bixbyite In2O3, oxygen vacancy (V(O)), charge +1, spin 1/2, about C1 symmetry, nucleus: In with 6 O at 2.12 to 2.23 Å, 6.75 Å from the atom with the most spin by PBEsol on HSE06 geometries (remark: probably depends on the cell's size; the isotropic part lacks core polarization) → isotropic part of the ¹¹⁵In hyperfine interaction 166 MHz, axial hyperfine parameter b for indium-115 (with A∥ = a + 2b) 0.61 MHz
InGaZnO4 (P2/m), vacancy of In, Ga and Zn ordered in rows, charge -2, spin 1/2, on the In site with 6 O at a mean 2.19 Å, about Cs symmetry, nucleus: In with 6 O at 2.11 to 2.29 Å, 3.97 Å from the atom with the most spin, mean of 2 alike by DFT-HSE06 (remark: the isotropic part lacks core polarization) → isotropic part of the ¹¹⁵In hyperfine interaction -2.97 MHz, axial hyperfine parameter b for indium-115 (with A∥ = a + 2b) 0.25 MHz